Calculated properties

- Ta2VN3 [P-6]: PET-OMat-S (machine-learned potential) E$_{f}$ -1.07 eV/atom
- Al1 Lu1 O6 Sc2 [P$\bar{6}$m2]: LDA calculated energy band gap 3.41 eV